Computed values

At the LDA level, cubic F₃KNb (space group Pm3̄m, No. 221) (at 12 gigapascals) shows a D(E) averaged from about 0.2 eV below to about 0.2 eV above E_F of 0.996 states/eV per atom.
At the LDA level, monoclinic AlAsGa₅P₅ (space group Cm, No. 8) (-1% (001) biaxial strain) (remark: doubtful) shows an electron effective mass of 0.23 m0.